## amorphous phase of InGaZnO₄ (3 K/ps quench), O atom (bonded to 1 In and 3 Zn at 2.00 to 2.18 Å), pristine structure from quench run 5
HSE06 on r2SCAN geometries results
remark: such values missed their lab check; a learned potential made the glass
quadrupole coupling C_Q of ¹⁷O: 2.68 MHz